DFT results

According to DFT (r2SCAN), a Zn atom (bonded to 4 O; 3.76 Å from the defect) at an O vacancy holding one H (charge +1; as H on metal; the missing O was bonded to 1 In, 1 Ga and 2 Zn; nearest metals Ga at 1.9 Å, Zn at 2.1 Å, Zn at 2.5 Å, In at 2.6 Å and Ga at 3.5 Å) in a-InGaZnO$_4$ (cooling rate 3 K/ps) (remark: such values missed their lab check; a learned potential made the glass) has a zinc-67 quadrupolar coupling C_Q of 27.4 MHz and an asymmetry η$_Q$ of the quadrupole coupling tensor of 0.61.